Ga1 H7 Rb1 Sm1 (P-1)
functional: r2SCAN
mean atomic volume: 16.3 Å³ per atom

Al1 Cr3 Fe5 N1 Ni3 O15 (Cm)
functional: r2SCAN
mean atomic volume: 10.1 Å³ per atom

Mo2 N5 Y1 (C2/c)
functional: r2SCAN
mean atomic volume: 16.5 Å³ per atom

Ag2 Ga1 In1 Se4 (I-4)
functional: r2SCAN+rVV10
mean atomic volume: 26.1 Å³ per atom

Bi1 Se6 Sr1 Y2 (Pc)
functional: r2SCAN
mean atomic volume: 28.2 Å³ per atom

Ga1 Mo1 Ti2 (Fm-3m)
functional: r2SCAN
mean atomic volume: 15.6 Å³ per atom

Fe3 Ir1 Si2 Ti2 (Pn-3m)
functional: r2SCAN
mean atomic volume: 12.2 Å³ per atom

Mn2VGa (Fm-3m)
functional: PBEsol
mean atomic volume: 11.8 Å³ per atom

Co15 Ni2 Pd1 (P-62m)
functional: r2SCAN
mean atomic volume: 10.9 Å³ per atom

Au1 F3 Zn1 (Pmma)
functional: r2SCAN
mean atomic volume: 14.8 Å³ per atom

NiZrSe5 (Pnma)
functional: r2SCAN+rVV10
mean atomic volume: 22.6 Å³ per atom

B8 Ba4 Mn1 O24 Ti3 (R-3c)
functional: r2SCAN+rVV10
mean atomic volume: 11.8 Å³ per atom

Ir2 O6 Pt1 (P2_1/c)
functional: r2SCAN
mean atomic volume: 10.7 Å³ per atom

Hf2 Ni1 O5 (Cc)
functional: r2SCAN+U
mean atomic volume: 11.7 Å³ per atom

B1 N2 Sc1 (I-42d)
functional: r2SCAN
mean atomic volume: 8.6 Å³ per atom

Ti6CuGa (P-4m2)
functional: r2SCAN
mean atomic volume: 15.8 Å³ per atom

Cu2 Ru1 Te3 (Pca2_1)
functional: r2SCAN+rVV10
mean atomic volume: 19.9 Å³ per atom

Ge2 In1 (I4_1/amd)
functional: r2SCAN
mean atomic volume: 26.5 Å³ per atom

YThFe2B2 (P4mm)
functional: r2SCAN
mean atomic volume: 16.6 Å³ per atom

C2 Mo7 (Pmma), treated as non-magnetic
functional: r2SCAN
mean atomic volume: 13.4 Å³ per atom

Ga1 O5 Sc2 Ti1 (Cm)
functional: r2SCAN+U
mean atomic volume: 13.3 Å³ per atom

Ga1 La1 S5 Sr2 (Pna2_1)
functional: r2SCAN
mean atomic volume: 24.5 Å³ per atom

Al1 As1 Ni1 Se1 (P-3m1)
functional: r2SCAN+rVV10
mean atomic volume: 18.6 Å³ per atom

Mn1 O5 Sc1 Ti1 (P4mm)
functional: r2SCAN+U
mean atomic volume: 13.2 Å³ per atom

Co1 Fe1 O5 V1 (Pnma)
functional: r2SCAN+U
mean atomic volume: 12.8 Å³ per atom

Zn2SnSiN4 (P21/c)
functional: r2SCAN+rVV10
mean atomic volume: 12.0 Å³ per atom

Cu1 Ga2 N5 Si2 (Pbcn)
functional: r2SCAN
mean atomic volume: 10.9 Å³ per atom

Ca4NiO5 (C2/m)
functional: r2SCAN+U
mean atomic volume: 12.8 Å³ per atom

Ag3 Al1 Ge2 (Cmmm)
functional: r2SCAN
mean atomic volume: 18.9 Å³ per atom

Mg1 O6 Tc2 Zn1 (R3)
functional: r2SCAN
mean atomic volume: 10.6 Å³ per atom

Cu3 F1 S1 (I-4)
functional: r2SCAN+rVV10
mean atomic volume: 13.7 Å³ per atom

Sn1 V6 Zn1 (Pmm2), treated as non-magnetic
functional: r2SCAN
mean atomic volume: 14.4 Å³ per atom